{"formula": "ordered Ba0.5Sr0.5Au2", "sg": "Immm", "xc": "HSE06", "calculated bandgap energy [eV]": 0.0}